crystal & system & theory & remark & result \\
\hline
the Σ3 (774)/(558)[1-10] asymmetric tilt grain boundary in bcc Ta & - & LAK + Landauer transport & the same calculation in r2SCAN missed its lab check; may depend on the cell's size & resistance-area product 1.22 fΩ m²; mean electron reflection probability 66.6 %; G/A (Landauer) 0.5461 ×10¹⁵ S/m² \\
asymmetric 48.9° grain boundary (1 -4 0)/(-10 -2 7) (Σ51) in fluorite AuAl2 & - & PBEsol+SOC + Landauer transport & the same calculation in r2SCAN missed its lab check on pure metals' clean boundaries & resistance-area product 1.40 fΩ m²; mean electron reflectivity seen from the (1 $\bar{4}$ 0) grain 48.0 %; mean electron reflectivity seen from the ($\bar{1}$0 $\bar{2}$ 7) grain 48.6 %; G/A (Landauer) 0.3448 ×10¹⁵ S/m² \\
fcc Cu(111) / melt-quenched W$_2$B (≈ 10 Å) / fcc Cu(111) trilayer & lowest in energy of 3 small cells sampled, bottom-to-top listing, close-packed rows in parallel, both electrodes aligned & r2SCAN + Landauer transport & this method missed its lab check on sharp joins of pure metals; a learned potential made the glass; the film has reacted with the leads & resistance-area product 2.28 fΩ m²; mean electron reflection probability 71.8 %; G/A (Landauer) 0.3149 ×10¹⁵ S/m² \\
the fcc Cu(111) / CsCl-type RuSi(110) junction & listed from the bottom up, matched at 20:9 surface cells, strained by up to 1.1%, each crystal's close-packed rows turned from the last one's by 14° & r2SCAN + Landauer transport & this method missed its lab check on sharp joins of pure metals; an idealized interface & resistance-area product 3.56 fΩ m²; electron reflection coefficient R (mean), bottom Cu side incidence 82.7 %; R̄ for electrons incident from the upper RuSi 55.0 %; G/A (Landauer) 0.1932 ×10¹⁵ S/m² \\
the Σ59 (553)[1-10] symmetric tilt grain boundary in fcc Cu & - & r2SCAN + Landauer transport & this method missed its lab check & resistance-area product 0.211 fΩ m²; mean electron reflection probability 19.3 %; G/A (Landauer) 0.9127 ×10¹⁵ S/m² \\
Cl at 3.5 atoms per nm² sandwiched between hcp Ru(0001) leads & written bottom/top, parallel close-packed rows & r2SCAN + Landauer transport & this method missed its lab check on sharp joins of pure metals; an idealized interface; a lower structure may exist & resistance-area product 0.396 fΩ m²; mean electron reflection probability 40.2 %; G/A (Landauer) 1.015 ×10¹⁵ S/m² \\
O at 3.1 atoms per nm² sandwiched by FeB-type TiSi(010) on either side & written bottom/top, parallel close-packed rows & LAK + Landauer transport & the same calculation in r2SCAN missed its lab check on sharp joins of pure metals; an idealized interface; a lower structure may exist & resistance-area product 2.36 fΩ m²; mean electron reflection probability 36.8 %; G/A (Landauer) 0.1559 ×10¹⁵ S/m² \\
the Σ99 (557)[1-10] symmetric tilt grain boundary in fcc Rh & - & r2SCAN + Landauer transport & this method missed its lab check; may not be converged & resistance-area product 0.332 fΩ m²; mean electron reflection probability 42.6 %; G/A (Landauer) 1.283 ×10¹⁵ S/m² \\
Σ3 (111)[1-10] symmetric tilt grain boundary in rock-salt TiN & - & r2SCAN + Landauer transport & this method missed its lab check on pure metals' clean boundaries & resistance-area product 0.534 fΩ m²; mean electron reflection probability 41.3 %; G/A (Landauer) 0.7745 ×10¹⁵ S/m² \\
asymmetric 38.8° grain boundary (-8 -11 10)/(16 -5 -2) (Σ95) in fcc Ir & - & PBEsol + Landauer transport & the same calculation in r2SCAN missed its lab check & resistance-area product 0.639 fΩ m²; mean electron reflectivity seen from the ($\bar{8}$ $\bar{1}$1 10) grain 54.5 %; mean electron reflectivity seen from the (16 $\bar{5}$ $\bar{2}$) grain 57.4 %; G/A (Landauer) 0.8758 ×10¹⁵ S/m² \\
Σ19 (331)[1-10] symmetric tilt grain boundary in bcc Nb & - & PBEsol + Landauer transport & the same calculation in r2SCAN missed its lab check & resistance-area product 0.603 fΩ m²; mean electron reflection probability 53.2 %; G/A (Landauer) 0.8814 ×10¹⁵ S/m² \\
junction of two C54 TiSi$_2$(001) slabs with an interlayer of 6.8 hydrogen atoms per nm² & stack given bottom-up, no twist between close-packed rows, shortest axis a, longest axis c & PBEsol + Landauer transport & the same calculation in r2SCAN missed its lab check on sharp joins of pure metals; an idealized interface & resistance-area product 1.17 fΩ m²; mean electron reflection probability 38.6 %; G/A (Landauer) 0.3302 ×10¹⁵ S/m² \\
fcc Cu(001) / fcc Ir(001) interface & stack given from the bottom upwards, 10:9 matched surface cells, coherency strain up to 1%, azimuthal misorientation 18° between successive crystals' close-packed rows & LAK + Landauer transport & the same calculation in r2SCAN missed its lab check; an idealized interface & resistance-area product 0.862 fΩ m²; electron reflection coefficient R (mean), bottom Cu side incidence 41.5 %; mean electron reflection probability for incidence from the upper Ir 68.7 %; G/A (Landauer) 0.6394 ×10¹⁵ S/m² \\
Ru(hcp)(0001) / a-Ta$_2$ON, about 10 Å, melt-quenched / Ru(hcp)(0001) & lowest-energy structure of 3 small-cell samples, stack written from bottom to top, close-packed directions parallel & LAK + Landauer transport & the same calculation in r2SCAN missed its lab check on sharp joins of pure metals; a learned potential made the glass & resistance-area product 6.76 fΩ m²; mean electron reflection probability 92.0 %; G/A (Landauer) 0.1361 ×10¹⁵ S/m² \\
(30$\bar{3}$1)[1$\bar{2}$10] symmetric tilt GB in hcp Os & - & PBEsol + Landauer transport & the same calculation in r2SCAN missed its lab check & resistance-area product 1.06 fΩ m²; mean electron reflection probability 55.8 %; G/A (Landauer) 0.5242 ×10¹⁵ S/m² \\
(323) twin boundary in θ-CuAl2 & - & PBEsol + Landauer transport & the same calculation in r2SCAN missed its lab check on pure metals' clean boundaries; may include another fault beside the boundary & resistance-area product 1.08 fΩ m²; mean electron reflection probability 52.0 %; G/A (Landauer) 0.4823 ×10¹⁵ S/m² \\